{"formula": "cubic NiAl", "sg": "Pm-3m", "case": "step (edge ∥ [011]) on the (100) surface (Al termination), no reconstruction, monolayer-high", "xc": "GGA-PBEsol", "remark": "the same calculation in r2SCAN+rVV10 missed its lab check; not converged with the slab's thickness or the k-mesh; sensitive to numerical error, as the lowest step costs so little", "ratio of step energies (this one's per length to that of the step along [010])": 11.01}